DFT results

## Hf3Co2Cu (P4/mmm), Cd_Cu, 1 out of 4
BLYP results
remark: doubtful: it includes the strain energy of another functional's geometry
substitutional energy: 0.7 eV

## La5Ir2O12 (C2/m), Sn_Ir, 1 out of 4
r2SCAN meta-GGA results
substitutional energy: -2.7 eV

## TiCoGe (P31m), Ru substituting for Ge (next to 3 Co and 6 Ti), 1 in 9
DFT-LDA results
remark: doubtful: it includes the strain energy of another functional's geometry
substitutional energy: 2.7 eV

## GaAl3N2As2 (P3m1), Ge_As (next to 4 Al), 1 out of 8
DFT (PBEsol) results
substitutional energy: 1.0 eV

## hexagonal niobium diboride, Fe_Nb, 1 out of 8
optPBE-vdW results
remark: doubtful: this method may have relaxed the cell to another structure than the given one
substitutional energy: 2.1 eV

## ZrTiSe4 (P2/m), Li_Ti, 1 out of 4
PET-OMat-S (machine-learned potential) results
remark: doubtful: it includes the strain energy of another functional's geometry
substitutional energy: 2.9 eV

## Sn4Ge4S3Se5 (Pm), P_S (site 2 of 3), 1 out of 6
rVV10 results
substitutional energy: 1.7 eV

## FeCu2Al4 (I4/mmm), Ga substituting for Al, 1 in 20
r2SCAN meta-GGA results
substitutional energy: 0.3 eV